Calculated properties

1. monoclinic Hf4ZrC2N3 (No. 12), (100) slab, 9.3 Å thin film: r²SCAN+rVV10+SOC (remark: doubtful: it includes the strain energy of another functional's geometry) surface energy σ 3.22 J/m^2
2. Mg2Zn3Se4Te (R3m), (11-20) surface, 4.1 Å film: DFT-HSE06 calculated smallest direct gap 3.419 eV
3. tetragonal NbIr2Cu (No. 139), (100) slab, 3.9 Å thin film: DFT-r2SCAN mean nearest-neighbour distance 2.608 angstrom, separation of the film's two opposite outermost atomic planes 2.162 angstrom, shortest interatomic distance 2.589 angstrom
4. orthorhombic CoGa2 (No. 70): MACE-MPA-0 (machine-learned potential) formation energy per atom -0.27 eV per atom
5. Au3Cu (Pm-3m): DFT-HSE06 DOS within ~0.4 eV of E_F 0.215 states/eV per atom
6. L12 MnPt3 (No. 221), Nb replacing Mn (Nb_Mn), site fraction 1/8: DFT-PBEsol a 3.883 angstrom, average distance from the dopant site to its 12 nearest neighbors 2.746 angstrom, relative change in volume per atom 0.849 %
7. trigonal P (No. 164), 2D sheet, 1-layer: r²SCAN+D3(BJ) ionisation energy 6.41 eV
8. tetragonal HfTiCu (No. 107): AM05 (remark: doubtful: it includes the strain energy of another functional's geometry) formation energy per atom -0.11 eV per atom